Computed values

transition-state theory on r2SCAN+rVV10 predicts that the reaction Si-N + H2S → Si-SH + H-N of one molecule with one Si-N bond in Si2N2O glass (one representative scissile bond of 1.75 Å making angles of 87° and 134° at N, first shells: 1 O and 3 N around the attacked Si, 3 Si around the leaving N) (remark: not checked against measurements; a learned potential made the glass; may be several orders of magnitude too high; the attacked bond doesn't fully break; no tunnelling or back reaction) has a base-10 logarithm of the unimolecular rate constant in s⁻¹ for reaction of the pre-reactive complex at 25 °C of -49.5 and a log₁₀ of the pseudo-first-order rate constant per bond in s⁻¹, in equilibrium with gas at 1 bar and 25 °C of -59.6. r2SCAN with a full core hole predicts that an O atom (of a hydroxyl; neighbours In at 2.11 Å (which has 6 O), Zn at 2.13 Å (5 O); H at 1.008 Å; 1.01 Å from the defect) at interstitial H (charge +1; as a hydroxyl; nearest metals In at 2.5 Å, In at 2.6 Å, Zn at 2.6 Å, In at 2.7 Å and Zn at 2.7 Å) in amorphous phase of In-Ga-Zn-O with 5:1:3 cation stoichiometry (broadened by 1 eV, energy scale aligned to the experimental peak of ZnO) (remark: not checked against measurements; a learned potential made the glass) has a peak absorption cross section at the oxygen K edge (1st peak out of 4) of 0.79 Mb, a σ_peak (O K-edge, 2nd of 4 peaks) of 0.87 Mb, a maximum cross-section of the 3rd of 4 peaks in the O K-edge absorption spectrum of 0.97 Mb and a photoabsorption cross-section σ at O K-edge peak 4 of 4 of 1.05 Mb. r2SCAN + one-dimensional multiphonon theory with HSE06 coupling predicts that a C–Sn defect pair (C_O–Sn_Hf) in monoclinic hafnia (O sublattice position coordinated by 4 Hf atoms, mean separation 2.20 Å, total spin magnetization 1 μB (charge state -1), 0 μB (charge state -2)) (remark: one charge is never the lowest (negative U); the host also self-traps holes; from an extrapolated curve; other routes probably dominate; such values missed their lab check badly, and real capture can be far faster) has a hole trapping cross-section at 300 K, direct multiphonon mechanism, trap charge -2 before capture of 2.9e-20 cm². HSE gives Tc substituting for Al (Tc_Al) in corundum (aluminum oxide) (total magnetic moment 2 μB for q = +2 and 3 μB for q = +1) (remark: such barriers missed their lab check, and real ones can be far lower) a classical barrier to hole trapping by the defect in charge state +1, from configuration-coordinate curves of 0.00 eV and an activation barrier for capture of a hole at charge +1, Marcus model of 0.00 eV. HSE06 on r2SCAN+rVV10 geometries predicts that MoS2 (P63/mmc) (2H polytype, in shear on (10-10) along [-12-10], other stresses relaxed) (remark: the same calculation in r2SCAN+rVV10 missed its lab check; in r2SCAN+rVV10 an instability sets in before the peak) has an ideal shear strength (estimated at r2SCAN+rVV10's peak strain) of 12.1 GPa. r2SCAN+rVV10 predicts that an N atom (bonded to 2 C and Si) of intact adsorbed SiMe2(NMe2)2 on clean (110) surface of In0.5Ga0.5As (surface coverage 0.69 nm⁻²) (remark: the alloy is an ordered stand-in) has a d_N-C of 1.45 Å, a d_N-Si of 1.71 Å and a height above the topmost non-hydrogen atom of the adsorbate-free surface of 3.1 Å. HSE gives an Y–Zn defect pair (Y_Al–Zn_Al) in aluminum nitride (charge +1, spin 1, about C1 symmetry, nucleus: Zn with 4 N at 1.93 to 2.19 Å, part of the defect, 1.96 Å from the atom with the most spin) (remark: the isotropic part lacks core polarization) a ⁶⁷Zn Fermi contact parameter a of -48.3 MHz and a ⁶⁷Zn dipolar hyperfine coupling T (A∥ = a_iso + 2T) of 2.52 MHz. r2SCAN+rVV10 gives a surface Zr atom (bonded to 6 O, and to N of the adsorbate; 1.3 Å below the adsorbate-free surface's top heavy atom) beside the adsorbed product of the step O-H* + O-Zr(NMe2)3* → (O)2Zr(NMe2)2* + HNMe2 (earlier: Zr(NMe2)4 binds at O-H and loses NMe2 as HNMe2) on hydroxylated (-111) face of monoclinic-phase ZrO2 bearing 4.5 bridging OH groups per square nanometer (surface coverage 0.75 nm⁻²) (remark: the product may have lower forms) a shortest Zr–O bond length of 2.10 Å, a max. Zr-O bond distance of 2.22 Å and a length of the Zr-N bond to the adsorbed species of 2.39 Å. DFT-LDA predicts that an SnS-type monolayer of GeSe (at +2% strain along the zigzag axis with the other axis held, in a form that is relaxed from a start with the two planes slid opposite ways, and the metals close together between the chalcogens, on the polar form's lattice) (remark: not checked against measurements; the gap closes, so it's sensitive to the k-mesh) has an energy relative to the polar phase of 196.68 meV per 4-atom cell. r²SCAN predicts that polar orthorhombic (Pca21) Hf0.5Zr0.5O2 ((101) film at -1% biaxial strain, one quasi-random Hf16Zr16O64 cell, uniform polarization reversal with the polar and spacer layers swapping roles) (remark: not checked against measurements) has a ferroelectric switching barrier of 42.2 meV per formula unit and a switched charge density along c divided by two (Ps) of 54.2 μC cm⁻². PBE0-D3(BJ) on r2SCAN+rVV10 geometries gives the reaction Si-O + HF → Si-F + H-O of one molecule with one Si-O bond in CaMgSi2O6 glass (mean from a sample of 3 typical bonds) (remark: the same calculation in r2SCAN+rVV10 missed its lab check on reaction energies; a learned potential made the glass; the search is unsure in glasses with a metal; many such bonds gave no path) a ΔEr with respect to the isolated gas molecule and the empty glass host (exothermic if < 0) of -0.04 eV. r2SCAN with semicore states predicts that an O atom (bonded to 3 In and 1 Zn at 2.05 to 2.19 Å) in amorphous phase of In-Ga-Zn-O with 2:1:1 cation stoichiometry (pristine, quenched model 8) (remark: such values missed their lab check; a learned potential made the glass) has a C_Q(¹⁷O) of 2.89 MHz. rev-vdW-DF2//r2SCAN+rVV10 predicts that the reaction O-AlMeCl* + H → O-AlMe* + HCl (ligand's removal by a hydrogen atom; following O-H* + AlMe2Cl → O-AlMeCl* + CH4; the grafted Al is bonded to one O and one OH of the surface) on α-cristobalite SiO2(101) with 4.9 single silanols per nm² (1.63 nm² cell) (remark: not checked against measurements) has a barrier height ΔE‡ referenced to the adsorbed reactant state of 0.82 eV, a transition-state energy relative to the separated reactants of 0.73 eV, an activation barrier for the reverse reaction, starting from the adsorbed products of 0.23 eV and a maximum rise in energy from any state to a later one on the full reaction and desorption profile of 0.87 eV. DLPNO-CCSD(T)/CBS//B3LYP-D4 plus ωB97M-V/SMD solvation gives hydrolytic cleavage of the indium–phosphorus bond of the InP model compound In(OH)2(H2O)-PH2 by H2O in an aqueous medium (hydrolysis pathway, in pure water, 3 extra water molecules treated explicitly) (remark: this method missed its lab check; includes the metal's uptake of water; the metal may hold too few waters) a free energy of the pre-reaction complex with respect to the isolated reactants at 25 °C of -0.8 kJ/mol and a relative free energy of the product complex (PC) at 25 °C, with the sum of the isolated reactants set to zero of 24.9 kJ/mol. r2SCAN on HSE06 geometries gives C on O's site next to Ge on Ga's site in β-Ga2O3 (C2/m) (charge 0, spin 1/2, on the Ga site with 4 O at a mean 1.84 Å and the O site with 3 Ga at a mean 1.87 Å, about C1 symmetry, nucleus: O with 1 Ge at 1.81 Å and 3 Ga at 2.03 to 2.22 Å, 2.96 Å from the atom with the most spin) a CQ(¹⁷O) of -4.31 MHz and a net unpaired spin inside the atomic Voronoi polyhedron of 0.010 electrons. r2SCAN+rVV10 predicts that Sn(NMe2)4 adsorbed on bare Cu2O(111) (0.81 intact molecules per nm²) has a slab deformation energy of 1.00 eV, a deformation energy of the adsorbate of 2.03 eV, an interaction energy of the deformed adsorbate and surface of -6.70 eV and a nonlocal dispersion component of E_ads of -1.05 eV.